According to HSE06 hybrid DFT, La<sub>4</sub>Ba<sub>2</sub>S<sub>5</sub>O<sub>3</sub> (No. 8) (remark: doubtful: it includes the strain energy of another functional's geometry) has an enthalpy of mixing ΔH<sub>mix</sub> from the Fd-3m end members BaLa<sub>2</sub>O<sub>4</sub> and BaLa<sub>2</sub>S<sub>4</sub> of 33.74 meV per atom.